Simulation summary

* scheelite SrWO4 (space group I41/a), neutral W vacancy, 24-atom cell: LAK calculated max. energy gap near E$_F$ 1.870 eV, calculated E$_{gap}$ (HOMO-LUMO) 1.870 eV
* GaAlNAs (space group P3m1), Zn substituting for Ga, 25% Zn: PBEsol+D3 density of states within about 0.4 eV of the Fermi energy 0.136 states/eV per atom